Simulation summary

1. TaNbCAs (P63mc): DFT-r2SCAN states at the Fermi level per eV per atom of its element (Ta 5d) 0.42, states at the Fermi level per eV per atom of its element (Nb 4d) 0.55, states at the Fermi level per eV per atom of its element (C 2p) 0.075, states at the Fermi level per eV per atom of its element (As 4s) 0.014, states at the Fermi level per eV per atom of its element (As 4p) 0.15
2. CrRuIr2 (P4/mmm): DFT-r2SCAN states at the Fermi level per eV per atom of its element (Cr 3d) 0.64, states at the Fermi level per eV per atom of its element (Ru 4d) 0.90, states at the Fermi level per eV per atom of its element (Ir 5d) 0.49
3. Sc2IrGa5 (I4/mmm): DFT-r2SCAN states at the Fermi level per eV per atom of its element (Sc 3d) 0.64, states at the Fermi level per eV per atom of its element (Ir 5d) 0.65, states at the Fermi level per eV per atom of its element (Ga 4s) 0.065, states at the Fermi level per eV per atom of its element (Ga 4p) 0.18
4. ordered Ni3Sn0.2Ge0.8 (P4/mmm): DFT-r2SCAN states at the Fermi level per eV per atom of its element (Ni 3d) 0.58, states at the Fermi level per eV per atom of its element (Sn 5s) 0.001, states at the Fermi level per eV per atom of its element (Sn 5p) 0.061, states at the Fermi level per eV per atom of its element (Ge 4s) 0.00, states at the Fermi level per eV per atom of its element (Ge 4p) 0.060
5. ScHf3V8 (Cm): DFT-r2SCAN states at the Fermi level per eV per atom of its element (Sc 3d) 1.09, states at the Fermi level per eV per atom of its element (Hf 5d) 1.07, states at the Fermi level per eV per atom of its element (V 3d) 0.95
6. Ag8Au2Ga (C2/m): DFT-r2SCAN states at the Fermi level per eV per atom of its element (Ag 4d) 0.048, states at the Fermi level per eV per atom of its element (Au 5d) 0.069, states at the Fermi level per eV per atom of its element (Ga 4s) 0.12, states at the Fermi level per eV per atom of its element (Ga 4p) 0.58
7. CaMgPtIn (Cmc21): DFT-r2SCAN states at the Fermi level per eV per atom of its element (Ca 3d) 0.31, states at the Fermi level per eV per atom of its element (Pt 5d) 0.17, states at the Fermi level per eV per atom of its element (In 5s) 0.041, states at the Fermi level per eV per atom of its element (In 5p) 0.60
8. Ni4IrZn3 (Pmma): DFT-r2SCAN states at the Fermi level per eV per atom of its element (Ni 3d) 0.87, states at the Fermi level per eV per atom of its element (Ir 5d) 1.55, states at the Fermi level per eV per atom of its element (Zn 3d) 0.014
9. Hf2ZrZn9 (R-3m): DFT-r2SCAN states at the Fermi level per eV per atom of its element (Hf 5d) 1.22, states at the Fermi level per eV per atom of its element (Zr 4d) 1.51, states at the Fermi level per eV per atom of its element (Zn 3d) 0.015
10. Zr5C3As2 (R-3m): DFT-r2SCAN states at the Fermi level per eV per atom of its element (Zr 4d) 0.57, states at the Fermi level per eV per atom of its element (C 2p) 0.11, states at the Fermi level per eV per atom of its element (As 4s) 0.011, states at the Fermi level per eV per atom of its element (As 4p) 0.30
11. Cu3Pd13S7 (R3m): DFT-r2SCAN states at the Fermi level per eV per atom of its element (Cu 3d) 0.062, states at the Fermi level per eV per atom of its element (Pd 4d) 0.19, states at the Fermi level per eV per atom of its element (S 3p) 0.22
12. Sr2CoPdIn4 (Amm2): DFT-r2SCAN states at the Fermi level per eV per atom of its element (Sr 4d) 0.34, states at the Fermi level per eV per atom of its element (Co 3d) 0.69, states at the Fermi level per eV per atom of its element (Pd 4d) 0.12, states at the Fermi level per eV per atom of its element (In 5s) 0.056, states at the Fermi level per eV per atom of its element (In 5p) 0.38
13. TiNb2S6 (C2/m): r2SCAN+rVV10 states at the Fermi level per eV per atom of its element (Ti 3d) 0.61, states at the Fermi level per eV per atom of its element (Nb 4d) 1.22, states at the Fermi level per eV per atom of its element (S 3p) 0.20
14. SrCaN (R3m): r2SCAN+rVV10 states at the Fermi level per eV per atom of its element (Sr 4d) 0.27, states at the Fermi level per eV per atom of its element (Ca 3d) 0.16, states at the Fermi level per eV per atom of its element (N 2p) 0.10
15. W2MoMn5B2 (P4/mbm): DFT-r2SCAN states at the Fermi level per eV per atom of its element (W 5d) 0.52, states at the Fermi level per eV per atom of its element (Mo 4d) 0.47, states at the Fermi level per eV per atom of its element (Mn 3d) 0.68, states at the Fermi level per eV per atom of its element (B 2p) 0.18
16. Ni6AsTe2 (I4mm): DFT-r2SCAN states at the Fermi level per eV per atom of its element (Ni 3d) 0.64, states at the Fermi level per eV per atom of its element (As 4s) 0.043, states at the Fermi level per eV per atom of its element (As 4p) 0.37, states at the Fermi level per eV per atom of its element (Te 5s) 0.026, states at the Fermi level per eV per atom of its element (Te 5p) 0.39
17. Zr3Ta2Ge3 (P63/mcm): DFT-r2SCAN states at the Fermi level per eV per atom of its element (Zr 4d) 0.76, states at the Fermi level per eV per atom of its element (Ta 5d) 0.77, states at the Fermi level per eV per atom of its element (Ge 4s) 0.015, states at the Fermi level per eV per atom of its element (Ge 4p) 0.060
18. Sr2Rh3Sn4 (Fmmm): DFT-r2SCAN states at the Fermi level per eV per atom of its element (Sr 4d) 0.26, states at the Fermi level per eV per atom of its element (Rh 4d) 0.43, states at the Fermi level per eV per atom of its element (Sn 5s) 0.050, states at the Fermi level per eV per atom of its element (Sn 5p) 0.43
19. Y4Rh2Au (R-3m): DFT-r2SCAN states at the Fermi level per eV per atom of its element (Y 4d) 0.59, states at the Fermi level per eV per atom of its element (Rh 4d) 0.25, states at the Fermi level per eV per atom of its element (Au 5d) 0.087
20. Ag7Te2S2 (C2/m): DFT-r2SCAN states at the Fermi level per eV per atom of its element (Ag 4d) 0.15, states at the Fermi level per eV per atom of its element (Te 5s) 0.006, states at the Fermi level per eV per atom of its element (Te 5p) 0.74, states at the Fermi level per eV per atom of its element (S 3p) 0.78
21. Y3Pd5Ga6 (Pmmn): DFT-r2SCAN states at the Fermi level per eV per atom of its element (Y 4d) 0.67, states at the Fermi level per eV per atom of its element (Pd 4d) 0.20, states at the Fermi level per eV per atom of its element (Ga 4s) 0.040, states at the Fermi level per eV per atom of its element (Ga 4p) 0.45
22. Sc2AlN (P63/mmc): DFT-r2SCAN states at the Fermi level per eV per atom of its element (Sc 3d) 0.83, states at the Fermi level per eV per atom of its element (Al 3p) 0.31, states at the Fermi level per eV per atom of its element (N 2p) 0.025
23. Sr2Mg2Zn15 (R-3m): DFT-r2SCAN states at the Fermi level per eV per atom of its element (Sr 4d) 0.90, states at the Fermi level per eV per atom of its element (Zn 3d) 0.008
24. BaSr3Zn (C2/m): DFT-r2SCAN states at the Fermi level per eV per atom of its element (Ba 5d) 0.76, states at the Fermi level per eV per atom of its element (Sr 4d) 0.63, states at the Fermi level per eV per atom of its element (Zn 3d) 0.003
25. V12Au3Si (Pmmm): DFT-r2SCAN states at the Fermi level per eV per atom of its element (V 3d) 1.17, states at the Fermi level per eV per atom of its element (Au 5d) 0.19, states at the Fermi level per eV per atom of its element (Si 3p) 0.14
26. NdCo3Ga2 (P6/mmm): DFT-r2SCAN states at the Fermi level per eV per atom of its element (Nd 5d) 0.39, states at the Fermi level per eV per atom of its element (Co 3d) 0.81, states at the Fermi level per eV per atom of its element (Ga 4s) 0.022, states at the Fermi level per eV per atom of its element (Ga 4p) 0.27
27. Sr2Pd8P (Amm2): DFT-r2SCAN states at the Fermi level per eV per atom of its element (Sr 4d) 0.15, states at the Fermi level per eV per atom of its element (Pd 4d) 0.41, states at the Fermi level per eV per atom of its element (P 3p) 0.35
28. Sc4Cu3Ga16 (P4/mmm): DFT-r2SCAN states at the Fermi level per eV per atom of its element (Sc 3d) 0.64, states at the Fermi level per eV per atom of its element (Cu 3d) 0.12, states at the Fermi level per eV per atom of its element (Ga 4s) 0.10, states at the Fermi level per eV per atom of its element (Ga 4p) 0.22
29. La2PdCu3 (Fmmm): DFT-r2SCAN states at the Fermi level per eV per atom of its element (La 5d) 1.22, states at the Fermi level per eV per atom of its element (La 4f) 0.12, states at the Fermi level per eV per atom of its element (Pd 4d) 0.14, states at the Fermi level per eV per atom of its element (Cu 3d) 0.085
30. Cr4Rh3Pt (Pmma): DFT-r2SCAN states at the Fermi level per eV per atom of its element (Cr 3d) 0.84, states at the Fermi level per eV per atom of its element (Rh 4d) 0.63, states at the Fermi level per eV per atom of its element (Pt 5d) 0.39
31. Hf3Al3C5 (P63/mmc): DFT-r2SCAN states at the Fermi level per eV per atom of its element (Hf 5d) 0.18, states at the Fermi level per eV per atom of its element (Al 3p) 0.006, states at the Fermi level per eV per atom of its element (C 2p) 0.043
32. MgCu3 (P63/mmc): DFT-r2SCAN states at the Fermi level per eV per atom of its element (Cu 3d) 0.068